## HfZr₂TiSe₈ (#10)
r2SCAN+D3(BJ) results
unit-cell parameter a: 6.136 Å
b: 3.721 Å
c: 12.88 Å
density: 5.875 g cm⁻³
mean distance to the closest neighbouring atom: 2.625 Å
angle β between the conventional lattice vectors a and c: 90.04 degrees

## PbCd₄Se₅ (#44)
PBE results
largest Se–ligand distance in the first coordination shell: 3.005 Å

## Rb₂InScSe₄ (#121)
LDA results
directionally averaged hole effective mass (harmonic mean): 1.634 mₑ

## HfZrTi₂S₈ (#156), +4.5% equibiaxial strain in (0001)
HSEsol results
computed energy band gap: 0.76 eV